{"compound": "m-hafnium oxide", "system": "scandium–hydrogen defect pair (Sc_Hf–H_i), charge +1, spin 1/2, about C1 symmetry, nucleus: Sc with 7 O at 2.10 to 2.27 Å and 1 H at 2.27 Å, part of the defect, 2.27 Å from the atom with the most spin", "method": "PBEsol on HSE06 geometries", "remark": "not checked against measurements", "quadrupole coupling eQVzz/h of ⁴⁵Sc [MHz]": 9.77}
{"compound": "4H-silicon carbide", "system": "boron–scandium defect pair (BC–ScSi), 4H polytype, charge -1, spin 1/2, on the hexagonal site of C and the quasi-cubic site of Si, about Cs symmetry, nucleus: Sc with 3 C at 2.11 to 2.15 Å and 1 B at 2.15 Å, part of the defect, 2.15 Å from the atom with the most spin", "method": "r2SCAN on HSE06 geometries", "remark": "not checked against measurements", "quadrupole coupling eQVzz/h of ⁴⁵Sc [MHz]": -15.7}
{"compound": "monoclinic zirconia", "system": "scandium–vacancy defect pair (ScZr–VO), charge 0, spin 1/2, on the O site with 3 Zr at a mean 2.09 Å, about C1 symmetry, nucleus: Sc with 6 O at 2.06 to 2.22 Å, part of the defect, 4.16 Å from the atom with the most spin", "method": "DD-PBE0 on HSE06 geometries", "remark": "not checked against measurements", "quadrupole coupling eQVzz/h of ⁴⁵Sc [MHz]": -29.0}